DFT results

the second intermediate in the aqueous cleavage of the Ge-O bond of Ge(OH)3-OGe(OH)3 (a cluster model of GeO2) by two HF (3 further explicit waters, etchant at 1 mol/L, its parts already together, associative path; at this point: adduct) was studied in B3LYP-D4/C-PCM, where its internuclear distance of the scissile Ge–O bond to the leaving group equals 1.963 Å, its germanium–fluorine distance in the new bond equals 1.843 Å and its ∠(new ligand–central atom–leaving group) equals 179 degrees.
Within ωB97M-V//ωB97X-D3(BJ), the gas-phase dissociation IrMeCl2⁺ → IrCl2 + CH3⁺ (remark: not checked against measurements; a ground state's spin is unsure) is found to have a D(0 K) of 2.59 eV.
A C atom (in CF; bonded to F, and to 4 Mo of the surface) of reacted CF2 (split into CF (on Mo) and F (on Mo)) on bare Mo(110) (coverage 0.89 per nm²) was studied in r²SCAN ΔSCF on r²SCAN+rVV10 geometries (remark: not checked against measurements; other products may be lower), where its XPS chemical shift of C 1s vs. C bonded to 2 F in CF2(g) (adsorbate-free surface work function added) equals -9.23 eV, its C 1s binding-energy shift excluding final-state relaxation, with the pre-adsorption surface work function added (reference: C bonded to 2 F in gas-phase CF2) equals -3.06 eV and its final-state (FS) term of the C 1s CLS (ref. C bound to 2 F in CF2 gas, adsorbate-free surface WF added) equals -6.17 eV.
atomic N adsorbed on TiN(111), with a full layer of O in the places of the next N (surface coverage 1.08 /nm²) was studied in r²SCAN+rVV10 (remark: an idealized termination; a bond of the surface opens), where its shortest N-Ti bond length between adsorbate and surface equals 1.97 Å and its shortest N(ads)–N(surf) bond equals 1.37 Å.
Within B3LYP-D4/C-PCM, the second intermediate in the aqueous oxidation of the Ge-Si bond of Ge(SiH3)(OH)2-SiH3 (a cluster model of SiGe) by HOCl (3 further explicit waters, etchant at 1 mol/L, multistep oxidation; at this point: with the bond whole) is found to have an internuclear distance of the scissile Ge–Si bond to the leaving group of 2.810 Å.
H2 adsorbed on Ir(211) was studied in optB88-vdW//rev-vdW-DF2 (remark: the same calculation in rev-vdW-DF2 missed its lab check; some starts fell apart, so it may be short-lived), where its E_ads (negative if bound) equals -0.07 eV.
Within B2GP-PLYP-D3(BJ)//ωB97X-D3(BJ), the gas-phase dissociative ionization e⁻ + Ni(CO)2(thf) → Ni(CO)2⁺ + THF + 2 e⁻ (thf: tetrahydrofuran) (remark: not checked against measurements; the double hybrid and the other functionals disagree) is found to have a 0 K thermochemical threshold energy of 10.12 eV.
Within r²SCAN+rVV10//rev-vdW-DF2, SiBr3 adsorbed on Si-terminated C54-TiSi2(111) (remark: the same calculation in rev-vdW-DF2 missed its lab check) is found to have a formation energy relative to HBr(g), SiH4(g) and H2(g) of -3.36 eV.